Calculated properties

Calculations on Ho4Ni10Al21 (space group C2/m, #12) with DFT (r2SCAN) (remark: 4f moments left out) yield a magnetic moment per atom of 0.00 Bohr magnetons per atom.